According to r²SCAN+rVV10, polar orthorhombic (Pca21) ZrO2 with Sc on 6.25% of the cation sites and Cl on 3.12% of the anion sites (stress-free, one quasi-random Zr30Sc2O62Cl2 cell, uniform polarization reversal through the tetragonal structure) (remark: this method missed its lab check; real films switch at far lower fields) has an intrinsic E_c from the steepest slope of the path (forward) of 11.6 MV/cm and an E_c (intrinsic, max. path slope, backward) of 9.3 MV/cm.
At the DFT-PBEsol level, wurtzite Al0.67Sc0.33N with Mg on 2.08% of the cation sites and Si on 2.08% of the cation sites (stress-free, one quasi-random Al30Sc16SiMgN48 cell, uniform polarization reversal through the layered hexagonal structure) (remark: the same calculation in r2SCAN+rVV10 missed its lab check; real films switch at far lower fields) shows an intrinsic E_c from the steepest slope of the path (forward) of 8.9 MV/cm and an E_c (intrinsic, max. path slope, backward) of 8.6 MV/cm.
At the DFT (LDA) level, Mg-W co-doped wurtzite GaN with 12.5% Mg and 4.17% W on the cation sites (zero external stress, single Ga40Mg6W2N48 SQS cell, concerted ferroelectric switching via layered hexagonal geometry) (remark: the same calculation in r2SCAN+rVV10 missed its lab check; real films switch at far lower fields) shows an intrinsic E_c from the steepest slope of the path (forward) of 29.8 MV/cm and an E_c (intrinsic, max. path slope, backward) of 30.1 MV/cm.
At the DFT (LDA) level, polar Pca2₁ HfO2 containing Ca on 6.25% of cation sites together with compensating O-site vacancies on 3.12% of O sites (Hf30Ca2O62 SQS (one configuration), (001) film strained biaxially by +2%, collective polarization reversal, anions crossing the cation planes, Pbcm-mediated) (remark: the same calculation in r2SCAN+rVV10 missed its lab check; real films switch at far lower fields) shows an intrinsic E_c from the steepest slope of the path (forward) of 18.3 MV/cm and an E_c (intrinsic, max. path slope, backward) of 18.3 MV/cm.
According to DFT-PBEsol, Mg-Sn co-doped wurtzite GaN with 8.33% Mg and 8.33% Sn on the cation sites (zero external stress, single Ga40Mg4Sn4N48 SQS cell, concerted ferroelectric switching via layered hexagonal geometry) (remark: the same calculation in r2SCAN+rVV10 missed its lab check; real films switch at far lower fields) has an intrinsic E_c from the steepest slope of the path (forward) of 34.5 MV/cm and an E_c (intrinsic, max. path slope, backward) of 33.3 MV/cm.
According to r²SCAN+rVV10, polar Pca2₁ Hf0.5Zr0.5O2 containing Ca on 6.25% of cation sites together with compensating O-site vacancies on 3.12% of O sites (Hf15Zr15Ca2O62 SQS (one configuration), (111) film strained biaxially by -2%, collective polarization reversal, anions crossing the cation planes, Pbcm-mediated) (remark: this method missed its lab check; real films switch at far lower fields) has an intrinsic E_c from the steepest slope of the path (forward) of 16.0 MV/cm and an E_c (intrinsic, max. path slope, backward) of 17.9 MV/cm.
According to r²SCAN+rVV10, HfO2 (polar orthorhombic, No. 29) doped with Sc and V on 3.12% and 3.12% of the cation sites respectively (zero stress, one Hf30ScVO64 SQS supercell, coherent switching path through the t-phase) (remark: this method missed its lab check; real films switch at far lower fields) has an intrinsic E_c from the steepest slope of the path (forward) of 16.0 MV/cm and an E_c (intrinsic, max. path slope, backward) of 15.8 MV/cm.
At the DFT-r2SCAN level, polar orthorhombic (Pca21) Hf0.5Zr0.5O2 with Al on 6.25% of the cation sites and Cl on 3.12% of the anion sites (stress-free, one quasi-random Hf15Zr15Al2O62Cl2 cell, uniform polarization reversal with the polar and spacer layers swapping roles) (remark: the same calculation in r2SCAN+rVV10 missed its lab check; real films switch at far lower fields) shows an intrinsic E_c from the steepest slope of the path (forward) of 8.8 MV/cm and an E_c (intrinsic, max. path slope, backward) of 3.0 MV/cm.